We ran DFT-PBEsol on CuV3Ta2 (space group #166) and found that its calculated band gap E_g is 0.0 eV.

We ran DFT-PBEsol on LaNaRb2F6 (space group #87) and found that its calculated band gap E_g is 6.3 eV.

We ran DFT-HSE06 on BiSnCuSe3 (space group #11) and found that its calculated band gap E_g is 1.2 eV.

When the Cu3Au-type Pt3Zr(111) surface (4.6 Å film) is calculated with TASK, the calculated band gap E_g is 0.0 eV.

We ran HISS on the GaZn4Au(110) surface (space group #123) (9.7 Å film) and found that its calculated band gap E_g is 0.0 eV.

We ran HSE12 on the TiLiSi2O6 clinopyroxene(001) surface (space group #15) (7.4 Å film) and found that its calculated band gap E_g is 1.9 eV.

When ordered Mg0.5Zn1.5AgF5 (space group #8) is calculated with N12-SX, the calculated band gap E_g is 3.4 eV.

When a (10-10)-oriented film of Y3MgN (about 8 Å thick ({211} on the underlying cubic axes), with La for the outermost Y) is calculated with DFT-r2SCAN, the calculated band gap E_g is 0.0 eV.

We ran DFT-PBEsol on the rocksalt UAs(001) surface (8.5 Å film) and found that its calculated band gap E_g is 0.0 eV. Measurements on bulk UAs (Fm-3m) find a band gap of 0 eV (a metal, no gap).

We ran DFT-HSE06 on Bi4SnS7 (space group #8) and found that its calculated band gap E_g is 0.8 eV.

When Sc6Te3S2 (space group C2) is calculated with r2SCAN+SOC, the calculated band gap E_g is 0.0 eV.

We ran DFT-HSE06 on a (001)-oriented film of Cu4Au5 (about 7 Å thick, with Ag for the outermost Au) and found that its calculated band gap E_g is 0.0 eV.

When Al2MgBaSi (space group #44) is calculated with HISS, the calculated band gap E_g is 0.0 eV.

When the (010) surface of CaPb2Te3 (space group Immm) (6.4 Å film) is calculated with vdW-DF3-opt1, the calculated band gap E_g is 1.4 eV.

We ran HISS on AlCu2Co2 (space group #139) and found that its calculated band gap E_g is 0.0 eV.

We ran DFT-HSE06 on a (10-10)-oriented film of Al3PdY3Si2 (about 12 Å thick (on the ordered crystal's own axes), with Gd for the outermost Y) and found that its calculated band gap E_g is 0.0 eV.